Formula  Space group  Method  Result  experimental value
inverse spinel In₂MgO₄  Imma, orthorhombic  DFT-r2SCAN  D_calc 6.02 g/cm^3; decomposition energy (negative if stable) 33 meV/atom; E_coh per atom 4.69 eV per atom  -
NiSeO₄·H₂O  C2/c, monoclinic  r2SCAN+U+rVV10  D_calc 4.00 g/cm^3; decomposition energy (negative if stable) -33 meV/atom  density = 3.932 g/cm³ (298 K, X-ray density, X-ray powder diffraction)
manganese indium oxide MnInO₃  P6₃/mmc, hexagonal  r2SCAN+U  D_calc 6.22 g/cm^3; decomposition energy (negative if stable) 4 meV/atom  -
BaCoO₄Si  Cc, monoclinic  r2SCAN+U  D_calc 4.55 g/cm^3; decomposition energy (negative if stable) 2 meV/atom  -